Computed values

* Ge atom occupying an Ru site in amorphous Ru70Ta30, mean over sites: RPBE on r2SCAN geometries (remark: not checked against measurements; a learned potential made the glass; sites were chosen for an easy hop of the host's atom) vacancy binding energy, E_b, with a neighbouring Ru vacancy (positive if attractive) 0.29 eV, jump barrier into an adjacent ruthenium vacancy 0.17 eV
* Zr atom occupying an Ru site in amorphous Ru50Zr50, mean over sites: PBEsol on r2SCAN geometries (remark: not checked against measurements; a learned potential made the glass; only 2 sites gave a value; sites were chosen for an easy hop of the host's atom) vacancy binding energy, E_b, with a neighbouring Ru vacancy (positive if attractive) -0.22 eV
* Ga atom occupying an Ru site in amorphous Ru70Ta30, mean over sites: RPBE on r2SCAN geometries (remark: not checked against measurements; a learned potential made the glass; sites were chosen for an easy hop of the host's atom) vacancy binding energy, E_b, with a neighbouring Ru vacancy (positive if attractive) 0.26 eV, jump barrier into an adjacent ruthenium vacancy 0.14 eV
* P on Ru's site in amorphous Ru50Ta50, mean over sites: PBEsol on r2SCAN geometries (remark: not checked against measurements; a learned potential made the glass; only 2 sites gave a value; sites were chosen for an easy hop of the host's atom) vacancy binding energy, E_b, with a neighbouring Ru vacancy (positive if attractive) 0.13 eV, jump barrier into an adjacent ruthenium vacancy 0.67 eV